Within HSE06 hybrid DFT, a (001)-oriented surface of Na2Li2HfO4 [C2/m] (6.1 Å film) is found to have an ionization potential of 5.10 eV.

A (10-10)-oriented surface of MgPb2S2Se [P-3m1] (14.0 Å film) was studied in HSE06 hybrid DFT, where its ionization potential equals 4.98 eV.